We ran PBE+D3, from the Fermi surface on BaRhN (barium rhodium nitride) (space group P4/mmm, no. 123) and found that its average plasma frequency is 4.98 eV.

When FeSe (iron selenide) (space group P4/nmm, no. 129) is calculated with r2SCAN meta-GGA, the electron DOS mass is 7.18 m0, the minimum directional electron effective mass is 2.08 m0, the heaviest principal electron mass is 6.39 m0, the energy separation to the next conduction band at the CBM is 0.25 eV, the hole density-of-states effective mass is 4.08 m0 and the smallest principal effective mass of holes is 1.40 m0.

We ran r2SCAN meta-GGA on BaKSiP2 (space group Fmmm, no. 69) and found that its formation energy is -0.71 eV per atom.

We ran r2SCAN meta-GGA on RuRhSi2 (ruthenium rhodium silicide) (space group P2_1, no. 4) and found that its formation energy is -0.69 eV per atom.

When K2NiF4-type SnBa2O4 (species: H2O) is calculated with r2SCAN+rVV10, the energy release (−ΔE) on reactive uptake of H2O is 1.37 eV per molecule and the first-step gravimetric H2O capacity is 2.0 %.

We ran r2SCAN, of the electrons alone, at long wavelengths on NbO2Cl (space group P21/m) and found that its refractive index anisotropy (Δn) is 0.074 and its refractive index is 2.004.

When KTi3Bi3Te (potassium titanium bismuth telluride) (space group R-3m, no. 166) is calculated with r2SCAN meta-GGA, the formation energy is -0.47 eV per atom.

We ran GGA-PBEsol on Pt3Ga2Al3Si (platinum gallium aluminum silicide) (space group Imm2, no. 44) (wavelength: 532, thickness: 10) and found that its chroma C* is 33, its solar absorptivity of a planar surface is 26 %, its luminous transmittance in daylight (10 nm film) is 56 % and its reflectance difference between polarizations at 532 nm is 6 points.